DFT results

Mg3PdGe4O12 (P1) by r2SCAN meta-GGA → formation enthalpy -2.01 eV per atom
ZrTaTe4 (Cm) by r²SCAN+rVV10 → atomic volume 29.3 A^3/atom
Ba3BiBO3 (0001) (P63/mmc) by r²SCAN+rVV10 (remark: may be polar) → surface energy σ 0.81 J/m²
Ca2BiI (C2/c) by HSE06 hybrid DFT → calculated direct gap E_g^dir 1.56 eV
WS2: monolayer WS2 with 3 S removed, structure 858de2 by PBEsol → energy referenced to the starting point -0.15 eV
RaCuSi (210) (P213) by r2SCAN meta-GGA → workfunction 2.80 eV
ZrGaP (P4/nmm) by r²SCAN+rVV10 → net magnetization 0.00 μ_B/atom
Hg2PtCl7 (P-1) by r²SCAN+rVV10 → net magnetization 0.00 μ_B/atom